First-principles data

[BSE on r2SCAN] H2OF3 [C2]: linear dichroism of the O K edge = 10.636 Mb, depth of the O K edge's first peak under the conduction band by the Bethe-Salpeter equation = 7.9 eV
[r2SCAN] IrSbAs [P21/c]: volume = 20.0 Å³ per atom